Cr2WSe5 (P-3) | r2SCAN+rVV10 | volume 21 Å³/atom
V2WO7 (Imm2) | r2SCAN+U+rVV10 | volume 12 Å³/atom